Calculated properties

- scandium vanadium fluoride Sc₃V₂F₁₅ (Amm2): r²SCAN+U energy of formation -3.8 eV/atom
- sodium iridium oxide Na₄IrO₄ (I4/m): r²SCAN+rVV10 energy of formation -1.5 eV/atom
- γ-titanium monohydride (P4₂/mmc): r2SCAN meta-GGA energy of formation -0.4 eV/atom
- GaVMo2O6 (R-3): r²SCAN+U energy of formation -2.1 eV/atom